Formula & Symmetry & Case & Method & Remark & Result & experiment \\
\hline
GeBiGaTe4 & R3m & +1% biaxial strain in the (0001) plane & DFT (LDA) & doubtful & DOS near EF (about ±0.2 eV) 0.265 states/eV per atom & - \\
Ag-In-Sn compound Ag9In2Sn & P-3m1 & - & DFT-r2SCAN & - & heat of formation 0.0 eV atom⁻¹ & - \\
delta′-niobium nitride & P63/mmc & (0001) plane strained biaxially by -0.8% & DFT-PBEsol & - & computed E_gap 0.0 eV & unstrained NbN (δ, cubic, Fm-3m): band gap = 0 eV (a metal, no gap) \\
ordered Ta0.5Nb0.5As0.5Sb0.5 & Imm2 & at a pressure of 7.5 GPa & DFT-PBE & - & unit-cell parameter a 3.593 Å; length of lattice vector b 3.504 Å; c-axis lattice parameter 11.82 Å; ρ_calc 10.51 g cm⁻³; mean nearest-neighbor separation 2.636 Å; average of the 6 shortest interatomic distances from the Sb site 2.740 Å & - \\